DFT results

Calculations on bare Cu(110) following chlorine adsorption, 8.4 × 10¹⁴ cm⁻² Cl added (0.72 nm^2 surface supercell) with r2SCAN+rVV10 (remark: this method missed its lab check on level shifts) yield a WF of 6.07 eV and a work function change upon surface modification of 1.53 eV.